DFT results

BaSrTi2O6 [Pmm2] by r²SCAN (remark: doubtful) => hole conductivity effective mass (directional harmonic mean) 1.203 mₑ